Calculated properties

formula; symmetry; system; functional; remark; result
HfMo4Se9Te; P3m1, No. 156; -; HSE06 hybrid DFT; -; density of states within about 0.4 eV of the Fermi level 0.407 states/eV per atom
Ti4Co2Al3Ga3; I4/mmm, No. 139; -; r2SCAN+SOC; -; "density of states within about 0.4 eV of the Fermi level 0.626 states/eV per atom; largest spin moment on one atom 0.689 μB; largest orbital moment on one atom, in size 0.022 μB"
ZrSc2Pt3Pd3In3; Imm2; -; WC; -; density of states within about 0.4 eV of the Fermi level 0.524 states/eV per atom
Co3Ge; Pm-3m, No. 221; -; WC; -; "density of states within about 0.4 eV of the Fermi level 1.630 states/eV per atom; spin polarisation near the Fermi level -63.93 %; largest spin moment on one atom 1.061 μB"
CuCN2; Cmcm, No. 63; lattice parameters set to NiCN2 values; r2SCAN-L; doubtful: a missing or small moment may come from starting with too little spin, or none; density of states within about 0.4 eV of the Fermi level 0.535 states/eV per atom
Ba6SrCa2Zn3; Cmm2; +3% biaxial strain in the (001) plane; mBEEF; -; density of states within about 0.4 eV of the Fermi level 1.172 states/eV per atom
CuAl; Pmmn, No. 59; lattice parameters set to AgAl values; SCAN; -; density of states within about 0.4 eV of the Fermi level 0.320 states/eV per atom
LaZnSi; P-6m2, No. 187; -; DFT-LDA; -; density of states within about 0.4 eV of the Fermi level 0.676 states/eV per atom
SrPtSb-type BaPtAs; -; -; OFR2; -; density of states within about 0.4 eV of the Fermi level 0.655 states/eV per atom
LaSi2Sb; P4/mmm, No. 123; -; DFT (PBEsol); doubtful; density of states within about 0.4 eV of the Fermi level 0.560 states/eV per atom
LaYBi; P4/nmm; -; GAM; -; density of states within about 0.4 eV of the Fermi level 1.676 states/eV per atom
Zr3PdZn2; P4/mmm; -; DFT (PBEsol); -; density of states within about 0.4 eV of the Fermi level 0.756 states/eV per atom
W3Te4; P63/m, No. 176; uniaxial strain ε = +3% along [1-100]; HSE06 hybrid DFT; -; "density of states within about 0.4 eV of the Fermi level 0.420 states/eV per atom; energy relative to the unstrained cell 3.990 meV/atom; uniaxial stress, positive in tension 1.751 GPa"
Ti3Ta3Al2C4; P-3m1, No. 164; -; optB88-vdW; -; density of states within about 0.4 eV of the Fermi level 0.315 states/eV per atom
Co4Nb3V; I4/mmm; -; r2SCAN meta-GGA; -; "density of states within about 0.4 eV of the Fermi level 1.089 states/eV per atom; highest zone-centre vibration of the computed cell 292.8 cm⁻¹; energy of mixing from CoV and CoNb in the P4/mmm structure 29.63 meV/atom"
V4NiZn; P4/mmm, No. 123; -; r2SCAN meta-GGA; -; "density of states within about 0.4 eV of the Fermi level 0.866 states/eV per atom; highest zone-centre vibration of the computed cell 343.6 cm⁻¹"
NiRhAl3; Cmcm, No. 63; -; mBEEF; -; "density of states within about 0.4 eV of the Fermi level 0.350 states/eV per atom; energy of mixing from Ni2Al3 and Rh2Al3 in the I4/mmm structure 11.25 meV/atom"
Zn3Ag5Al4; Cm, No. 8; -; r2SCAN meta-GGA; -; "density of states within about 0.4 eV of the Fermi level 0.187 states/eV per atom; shear modulus (Hill average) 48.68 GPa; Young's modulus (Hill average) 125.9 GPa; highest zone-centre vibration of the computed cell 271.9 cm⁻¹; Poisson's ratio (Hill average) 0.293; longitudinal speed of sound in a polycrystal 4.747 km/s"
MnIr3; P4/mmm, No. 123; +0.75% isotropic strain within the (110) plane; MS1; not the ground state; "density of states within about 0.4 eV of the Fermi level 0.949 states/eV per atom; largest spin moment on one atom 3.067 μB"
Sr4Ag3AuBi4; Cm, No. 8; -; HSE06 hybrid DFT; -; density of states within about 0.4 eV of the Fermi level 0.034 states/eV per atom
W4V2CN5; P3m1; -; DFT (PBEsol); -; "density of states within about 0.4 eV of the Fermi level 0.492 states/eV per atom; shear modulus (Hill average) 184.2 GPa; Young's modulus (Hill average) 475.1 GPa; elastic constant C11 684.6 GPa; elastic constant C12 249.2 GPa; elastic constant C13 206.5 GPa"
TaPd; P4/nmm, No. 129; -; DFT (PBEsol); -; density of states within about 0.4 eV of the Fermi level 0.613 states/eV per atom
In3Au6Bi2Sb; P1, No. 1; -; DFT (PBEsol); -; "density of states within about 0.4 eV of the Fermi level 0.377 states/eV per atom; highest zone-centre vibration of the computed cell 133.1 cm⁻¹"
LiSeS7; Cm, No. 8; -; DFT-LDA; -; "density of states within about 0.4 eV of the Fermi level 0.222 states/eV per atom; energy of mixing from LiSe8 and LiS8 in the C2/m structure 2.423 meV/atom"